Relaxed structures from a DFT study of the Al vacancy at the perfect basal screw dislocation in AlN (P63mc)

They can include metastable forms and reference structures, such as a clean host or a free molecule. Learned potentials proposed many of the starting structures, and made any amorphous part.

The defect in the perfect supercell (Al287N288, charge +1, net moment 2 μB), relaxed in r2SCAN:
575
Lattice="16.144 -14.9349 0 16.144 14.9349 0 0 0 12.4276" pbc="T T T"
N 17.938 -12.819 0.001
Al 14.338 -12.445 0
N 14.349 -10.555 0
N 19.737 -10.556 0
Al 12.55 -9.966 0
Al 17.937 -9.97 0
N 12.558 -8.071 0
N 17.937 -8.075 0
N 23.316 -8.071 0
Al 8.972 -7.484 0
Al 14.35 -7.477 0
Al 19.73 -7.476 0
N 8.973 -5.584 0
N 14.352 -5.581 0
N 19.73 -5.581 0
N 25.109 -5.583 0
Al 7.18 -5 0
Al 12.558 -4.991 0
Al 17.937 -4.987 0
Al 23.316 -4.991 0
N 7.176 -3.096 0
N 12.558 -3.093 0
N 17.937 -3.09 0
N 23.316 -3.093 0
N 28.695 -3.097 0
Al 3.596 -2.564 0
Al 8.973 -2.508 0
Al 14.352 -2.502 0
Al 19.73 -2.5 0
Al 25.108 -2.506 0
N 3.833 -0.681 -0.001
N 8.971 -0.607 0
N 14.351 -0.602 0
N 19.731 -0.601 0
N 25.109 -0.605 0
N 30.48 -0.61 0
Al 7.182 -0.018 0
Al 12.559 -0.015 0
Al 17.937 -0.012 0
Al 23.315 -0.015 0
Al 28.677 -0.017 0
N 7.174 1.882 0
N 12.556 1.885 0
N 17.937 1.888 0
N 23.318 1.885 0
N 28.698 1.882 0
Al 3.646 2.484 0
Al 8.973 2.473 0
Al 14.35 2.474 0
Al 19.731 2.475 0
Al 25.11 2.473 0
N 8.966 4.372 0
N 14.348 4.375 0
N 19.732 4.376 0
N 25.115 4.373 0
Al 7.177 4.967 0
Al 12.554 4.96 0
Al 17.938 4.962 0
Al 23.32 4.961 0
N 12.552 6.86 0
N 17.938 6.866 0
N 23.323 6.861 0
Al 14.345 7.443 0
Al 19.733 7.446 0
Al 8.967 7.453 0
N 14.343 9.344 0
N 19.732 9.354 0
Al 12.549 9.935 0
Al 17.938 9.921 0
N 17.938 11.853 0
Al 14.342 12.416 0
Al 31.326 0.007 1.549
N 15.235 -13.046 1.553
Al 17.011 -12.451 1.603
N 11.661 -10.562 1.554
N 17.038 -10.556 1.559
Al 15.238 -9.962 1.555
Al 20.634 -9.962 1.56
N 9.869 -8.073 1.553
N 15.248 -8.069 1.554
N 20.627 -8.069 1.553
Al 11.661 -7.481 1.554
Al 17.041 -7.476 1.553
Al 22.422 -7.478 1.553
N 6.284 -5.588 1.554
N 11.663 -5.582 1.553
N 17.042 -5.58 1.553
N 22.42 -5.581 1.553
Al 9.869 -4.995 1.553
Al 15.248 -4.989 1.553
Al 20.627 -4.989 1.553
Al 26.005 -4.995 1.554
N 4.489 -3.112 1.561
N 9.868 -3.095 1.553
N 15.248 -3.091 1.553
N 20.626 -3.091 1.553
N 26.005 -3.095 1.553
Al 6.283 -2.516 1.555
Al 11.663 -2.504 1.553
Al 17.041 -2.5 1.553
Al 22.419 -2.502 1.553
Al 27.796 -2.51 1.554
N 6.29 -0.611 1.56
N 11.662 -0.605 1.553
N 17.041 -0.601 1.553
N 22.42 -0.603 1.553
N 27.797 -0.608 1.555
Al 4.515 0.007 1.607
Al 9.87 -0.017 1.553
Al 15.248 -0.013 1.553
Al 20.627 -0.013 1.553
Al 26.001 -0.017 1.554
N 4.491 1.889 1.563
N 9.865 1.883 1.553
N 15.247 1.887 1.553
N 20.628 1.887 1.553
N 26.008 1.883 1.553
Al 6.295 2.479 1.558
Al 11.661 2.473 1.553
Al 17.04 2.475 1.553
Al 22.421 2.474 1.553
Al 27.797 2.475 1.554
N 6.278 4.374 1.554
N 11.657 4.373 1.553
N 17.04 4.376 1.553
N 22.423 4.374 1.553
Al 9.865 4.963 1.553
Al 15.246 4.961 1.554
Al 20.63 4.961 1.553
Al 26.009 4.963 1.554
N 9.862 6.862 1.553
N 15.245 6.863 1.554
N 20.631 6.863 1.553
Al 11.656 7.449 1.554
Al 17.039 7.446 1.554
Al 22.427 7.446 1.554
N 11.655 9.35 1.554
N 17.039 9.354 1.553
Al 15.236 9.922 1.554
Al 20.636 9.922 1.56
N 15.237 11.822 1.551
Al 17.035 12.371 1.559
N 0.773 -0.682 1.762
N 17.944 -13.047 3.115
Al 14.337 -12.456 3.117
N 14.35 -10.562 3.108
N 19.732 -10.555 3.108
Al 12.553 -9.969 3.108
Al 17.941 -9.961 3.114
N 12.559 -8.072 3.107
N 17.937 -8.069 3.107
N 23.316 -8.071 3.107
Al 8.972 -7.485 3.107
Al 14.35 -7.478 3.108
Al 19.732 -7.476 3.108
N 8.973 -5.585 3.107
N 14.352 -5.581 3.107
N 19.73 -5.58 3.107
N 25.109 -5.583 3.107
Al 7.181 -5 3.108
Al 12.559 -4.992 3.107
Al 17.937 -4.988 3.107
Al 23.316 -4.991 3.107
N 7.179 -3.098 3.108
N 12.558 -3.093 3.106
N 17.937 -3.09 3.106
N 23.316 -3.093 3.107
N 28.696 -3.098 3.107
Al 3.591 -2.52 3.109
Al 8.975 -2.509 3.107
Al 14.352 -2.502 3.106
Al 19.73 -2.5 3.107
Al 25.108 -2.506 3.107
N 3.594 -0.61 3.115
N 8.975 -0.608 3.108
N 14.352 -0.603 3.106
N 19.731 -0.602 3.106
N 25.11 -0.606 3.108
N 30.48 -0.611 3.112
Al 7.191 -0.018 3.116
Al 12.559 -0.015 3.106
Al 17.937 -0.012 3.106
Al 23.315 -0.015 3.107
Al 28.681 -0.018 3.111
N 7.178 1.881 3.109
N 12.556 1.885 3.107
N 17.937 1.888 3.106
N 23.318 1.885 3.107
N 28.696 1.881 3.108
Al 3.594 2.49 3.114
Al 8.975 2.474 3.108
Al 14.35 2.474 3.107
Al 19.731 2.475 3.107
Al 25.11 2.473 3.107
N 8.967 4.372 3.107
N 14.348 4.375 3.107
N 19.732 4.376 3.107
N 25.115 4.372 3.107
Al 7.177 4.966 3.109
Al 12.554 4.961 3.107
Al 17.937 4.961 3.107
Al 23.32 4.961 3.107
N 12.553 6.861 3.107
N 17.937 6.863 3.107
N 23.322 6.861 3.107
Al 14.346 7.445 3.109
Al 19.734 7.442 3.109
Al 8.967 7.453 3.107
N 14.345 9.347 3.11
N 19.734 9.343 3.11
Al 12.55 9.935 3.108
Al 17.941 9.921 3.114
N 17.944 11.822 3.112
Al 14.344 12.418 3.107
Al 1.828 0.006 3.154
N 15.248 -13.054 4.659
Al 17.037 -12.455 4.671
N 11.661 -10.563 4.66
N 17.041 -10.561 4.661
Al 15.245 -9.967 4.662
Al 20.632 -9.965 4.664
N 9.869 -8.073 4.66
N 15.248 -8.071 4.66
N 20.627 -8.07 4.661
Al 11.661 -7.482 4.661
Al 17.04 -7.476 4.661
Al 22.421 -7.478 4.661
N 6.282 -5.586 4.66
N 11.663 -5.583 4.66
N 17.041 -5.58 4.66
N 22.42 -5.581 4.66
Al 9.87 -4.995 4.66
Al 15.248 -4.989 4.66
Al 20.627 -4.989 4.66
Al 26.005 -4.995 4.66
N 4.488 -3.098 4.661
N 9.87 -3.096 4.66
N 15.248 -3.091 4.66
N 20.626 -3.091 4.66
N 26.006 -3.095 4.66
Al 6.285 -2.512 4.661
Al 11.664 -2.505 4.66
Al 17.041 -2.5 4.66
Al 22.419 -2.502 4.66
Al 27.798 -2.51 4.661
N 0.897 -0.612 4.668
N 6.284 -0.609 4.662
N 11.663 -0.605 4.66
N 17.041 -0.601 4.66
N 22.42 -0.603 4.66
N 27.798 -0.609 4.663
Al 4.498 -0.018 4.671
Al 9.873 -0.017 4.661
Al 15.248 -0.013 4.66
Al 20.627 -0.013 4.66
Al 26.003 -0.017 4.662
Al 31.387 -0.02 4.661
N 4.486 1.882 4.66
N 9.867 1.883 4.661
N 15.247 1.886 4.66
N 20.628 1.886 4.66
N 26.008 1.882 4.661
Al 6.284 2.475 4.662
Al 11.662 2.473 4.66
Al 17.04 2.474 4.66
Al 22.421 2.473 4.66
Al 27.798 2.473 4.662
N 6.277 4.373 4.66
N 11.658 4.373 4.66
N 17.04 4.375 4.66
N 22.424 4.373 4.66
Al 9.866 4.963 4.66
Al 15.246 4.96 4.66
Al 20.63 4.96 4.661
Al 26.01 4.962 4.66
N 9.862 6.862 4.66
N 15.245 6.861 4.661
N 20.631 6.86 4.661
Al 11.656 7.45 4.66
Al 17.039 7.444 4.662
Al 22.425 7.448 4.661
N 17.038 9.346 4.662
N 11.655 9.35 4.661
Al 15.244 9.934 4.661
Al 20.633 9.933 4.662
N 15.247 11.838 4.659
Al 17.041 12.416 4.661
N 17.941 -13.055 6.214
Al 14.346 -12.463 6.214
N 14.352 -10.565 6.214
N 19.731 -10.562 6.214
Al 12.556 -9.971 6.214
Al 17.939 -9.965 6.214
N 12.559 -8.073 6.214
N 17.938 -8.07 6.214
N 23.316 -8.072 6.214
Al 8.972 -7.485 6.214
Al 14.35 -7.479 6.214
Al 19.731 -7.476 6.214
N 8.973 -5.585 6.213
N 14.353 -5.582 6.214
N 19.73 -5.58 6.214
N 25.109 -5.583 6.214
Al 7.18 -4.999 6.213
Al 12.559 -4.992 6.214
Al 17.937 -4.988 6.214
Al 23.316 -4.992 6.214
N 7.18 -3.097 6.213
N 12.559 -3.093 6.214
N 17.937 -3.09 6.214
N 23.316 -3.093 6.214
N 28.699 -3.096 6.214
Al 3.591 -2.515 6.213
Al 8.975 -2.508 6.213
Al 14.352 -2.502 6.214
Al 19.73 -2.501 6.214
Al 25.108 -2.506 6.214
N 3.59 -0.61 6.213
N 8.974 -0.607 6.213
N 14.352 -0.603 6.214
N 19.731 -0.602 6.214
N 25.109 -0.606 6.214
N 30.493 -0.608 6.214
Al 1.801 -0.018 6.214
Al 7.185 -0.018 6.213
Al 12.56 -0.015 6.213
Al 17.937 -0.013 6.214
Al 23.315 -0.015 6.214
Al 28.696 -0.019 6.214
N 7.177 1.881 6.213
N 12.557 1.884 6.213
N 17.937 1.887 6.214
N 23.318 1.884 6.214
N 28.7 1.881 6.214
Al 3.592 2.477 6.214
Al 8.973 2.473 6.213
Al 14.351 2.474 6.213
Al 19.731 2.474 6.214
Al 25.11 2.473 6.214
N 8.967 4.372 6.214
N 14.348 4.373 6.214
N 19.732 4.374 6.214
N 25.114 4.372 6.214
Al 7.177 4.965 6.214
Al 12.555 4.962 6.214
Al 17.938 4.96 6.214
Al 23.32 4.961 6.214
N 12.553 6.862 6.214
N 17.939 6.861 6.214
N 23.322 6.861 6.214
Al 14.347 7.448 6.214
Al 19.733 7.446 6.214
Al 8.967 7.452 6.214
N 19.733 9.348 6.214
N 14.347 9.35 6.214
Al 12.552 9.937 6.214
Al 17.938 9.931 6.214
N 17.94 11.835 6.214
Al 14.347 12.424 6.214
N 15.248 -13.054 7.768
Al 17.037 -12.455 7.756
N 11.661 -10.563 7.767
N 17.041 -10.561 7.766
Al 15.245 -9.967 7.765
Al 20.632 -9.965 7.764
N 9.869 -8.073 7.767
N 15.248 -8.071 7.767
N 20.627 -8.07 7.767
Al 11.661 -7.482 7.766
Al 17.04 -7.476 7.766
Al 22.421 -7.479 7.767
N 6.282 -5.586 7.766
N 11.663 -5.583 7.767
N 17.041 -5.58 7.767
N 22.42 -5.581 7.767
Al 9.87 -4.995 7.766
Al 15.248 -4.989 7.767
Al 20.627 -4.989 7.767
Al 26.005 -4.995 7.767
N 4.488 -3.098 7.766
N 9.87 -3.096 7.767
N 15.248 -3.091 7.767
N 20.626 -3.091 7.767
N 26.006 -3.095 7.767
Al 6.285 -2.512 7.766
Al 11.664 -2.505 7.767
Al 17.041 -2.5 7.767
Al 22.419 -2.503 7.767
Al 27.798 -2.51 7.766
N 0.897 -0.613 7.759
N 6.284 -0.609 7.765
N 11.663 -0.605 7.767
N 17.041 -0.601 7.767
N 22.42 -0.603 7.767
N 27.798 -0.609 7.764
Al 4.498 -0.018 7.755
Al 9.873 -0.017 7.766
Al 15.248 -0.013 7.767
Al 20.627 -0.013 7.767
Al 26.003 -0.017 7.766
Al 31.387 -0.02 7.766
N 4.486 1.882 7.767
N 9.867 1.883 7.766
N 15.247 1.886 7.767
N 20.628 1.886 7.767
N 26.008 1.882 7.767
Al 6.284 2.475 7.765
Al 11.662 2.473 7.766
Al 17.04 2.474 7.767
Al 22.421 2.473 7.767
Al 27.798 2.473 7.765
N 6.277 4.373 7.767
N 11.658 4.373 7.767
N 17.04 4.375 7.767
N 22.424 4.373 7.767
Al 9.866 4.963 7.766
Al 15.246 4.96 7.766
Al 20.63 4.96 7.766
Al 26.01 4.962 7.767
N 9.862 6.862 7.767
N 15.245 6.861 7.766
N 20.631 6.86 7.766
Al 11.656 7.45 7.767
Al 17.039 7.444 7.765
Al 22.425 7.448 7.766
N 17.038 9.346 7.765
N 11.655 9.35 7.766
Al 15.244 9.934 7.766
Al 20.633 9.933 7.765
N 15.247 11.838 7.769
Al 17.041 12.416 7.766
N 17.944 -13.047 9.312
Al 14.337 -12.456 9.311
N 14.35 -10.562 9.32
N 19.732 -10.555 9.319
Al 12.553 -9.969 9.319
Al 17.941 -9.961 9.313
N 12.559 -8.072 9.32
N 17.937 -8.069 9.32
N 23.316 -8.071 9.32
Al 8.972 -7.485 9.32
Al 14.35 -7.478 9.319
Al 19.732 -7.476 9.319
N 8.973 -5.585 9.32
N 14.352 -5.581 9.32
N 19.73 -5.58 9.321
N 25.109 -5.583 9.32
Al 7.181 -5 9.319
Al 12.559 -4.992 9.32
Al 17.937 -4.988 9.321
Al 23.316 -4.991 9.32
N 7.179 -3.098 9.319
N 12.558 -3.093 9.321
N 17.937 -3.091 9.321
N 23.316 -3.093 9.32
N 28.696 -3.098 9.32
Al 3.592 -2.52 9.317
Al 8.975 -2.509 9.32
Al 14.352 -2.502 9.321
Al 19.73 -2.5 9.321
Al 25.108 -2.506 9.32
N 3.594 -0.61 9.311
N 8.975 -0.608 9.319
N 14.352 -0.603 9.321
N 19.731 -0.602 9.321
N 25.11 -0.606 9.32
N 30.481 -0.611 9.315
Al 1.828 0.006 9.273
Al 7.191 -0.018 9.31
Al 12.559 -0.015 9.321
Al 17.937 -0.012 9.321
Al 23.315 -0.015 9.32
Al 28.682 -0.018 9.316
N 7.178 1.881 9.318
N 12.556 1.885 9.32
N 17.937 1.888 9.321
N 23.318 1.885 9.32
N 28.696 1.881 9.32
Al 3.594 2.49 9.313
Al 8.975 2.474 9.319
Al 14.35 2.474 9.32
Al 19.731 2.475 9.32
Al 25.11 2.473 9.32
N 8.967 4.372 9.32
N 14.348 4.374 9.32
N 19.732 4.376 9.32
N 25.115 4.372 9.32
Al 7.178 4.966 9.318
Al 12.554 4.961 9.32
Al 17.937 4.961 9.32
Al 23.32 4.961 9.32
N 12.553 6.861 9.32
N 17.937 6.863 9.32
N 23.322 6.861 9.32
Al 14.346 7.445 9.318
Al 19.734 7.442 9.318
Al 8.967 7.453 9.32
N 14.345 9.347 9.318
N 19.734 9.343 9.317
Al 12.55 9.935 9.319
Al 17.941 9.921 9.313
N 17.944 11.822 9.315
Al 14.344 12.418 9.32
N 0.774 -0.682 10.665
Al 17.011 -12.451 10.825
Al 4.515 0.007 10.819
N 15.235 -13.046 10.874
N 11.661 -10.562 10.874
N 17.038 -10.556 10.869
Al 15.238 -9.962 10.873
Al 20.634 -9.962 10.867
N 9.869 -8.073 10.874
N 15.248 -8.069 10.874
N 20.627 -8.069 10.874
Al 11.661 -7.481 10.873
Al 17.041 -7.476 10.874
Al 22.422 -7.478 10.874
N 6.284 -5.588 10.873
N 11.663 -5.582 10.874
N 17.042 -5.581 10.874
N 22.42 -5.581 10.874
Al 9.869 -4.995 10.874
Al 15.248 -4.989 10.874
Al 20.627 -4.989 10.874
Al 26.005 -4.995 10.874
N 4.489 -3.112 10.866
N 9.868 -3.095 10.874
N 15.248 -3.091 10.874
N 20.626 -3.091 10.874
N 26.005 -3.095 10.874
Al 6.283 -2.516 10.871
Al 11.663 -2.504 10.874
Al 17.041 -2.5 10.874
Al 22.419 -2.502 10.874
Al 27.796 -2.51 10.873
N 6.291 -0.611 10.866
N 11.662 -0.605 10.874
N 17.041 -0.601 10.874
N 22.42 -0.603 10.874
N 27.797 -0.608 10.872
Al 9.87 -0.017 10.874
Al 15.248 -0.013 10.874
Al 20.627 -0.013 10.874
Al 26.001 -0.017 10.873
Al 31.327 0.006 10.878
N 4.491 1.889 10.864
N 9.865 1.883 10.874
N 15.247 1.887 10.874
N 20.628 1.887 10.874
N 26.008 1.883 10.874
Al 6.295 2.479 10.869
Al 11.661 2.473 10.874
Al 17.04 2.475 10.874
Al 22.421 2.474 10.874
Al 27.797 2.475 10.873
N 6.278 4.374 10.873
N 11.657 4.373 10.874
N 17.04 4.376 10.874
N 22.423 4.374 10.874
Al 9.865 4.963 10.874
Al 15.246 4.961 10.873
Al 20.63 4.961 10.874
Al 26.009 4.963 10.873
N 9.862 6.862 10.874
N 15.245 6.863 10.873
N 20.631 6.863 10.874
Al 11.656 7.449 10.874
Al 17.039 7.446 10.873
Al 22.427 7.446 10.873
N 11.655 9.35 10.873
N 17.039 9.354 10.874
Al 15.236 9.922 10.873
Al 20.636 9.922 10.867
N 15.238 11.823 10.876
Al 17.036 12.371 10.868
